DFT results

| compound | space group | functional | mean atomic volume [Å³/atom] |
|---|---|---|---|
| orthorhombic ScIrGe | Pnma, No. 62 | r2SCAN+rVV10 | 16 |